DFT results

Calculations on one niobium atom incorporated on the silicon sublattice in the outermost plane of the silicon-terminated (011) face of PtSi (b < a < c setting) with rev-vdW-DF2 (remark: magnetic, but relaxed without spin) yield a Δz of Nb from the topmost clean-surface atoms (positive outward) of 0.19 Å, a displacement Δr of Nb from its nominal lattice site of 0.25 Å, a d_min(Nb–Pt) of 2.61 Å, a d_min(Nb–Si) of 2.76 Å, a QTAIM charge of Nb of 1.15 e and a greatest distance moved by a host atom of 0.08 Å.